DFT results

Q: What does r²SCAN+rVV10 give for BaIrO3 (Pm-3m) (remark: in its own antiferromagnetic order)?
A: The net magnetic moment is 0.00 μB per atom.
In the lab, BaIrO3 (9R, C2/m) shows a saturation moment per atom of 0.006 μB (single crystal, weak ferromagnetism, approximate, below Tc).

Q: What does HSEsol give for SnCdNa2S4 (C2)?
A: The volume is 26.1 Å³ per atom.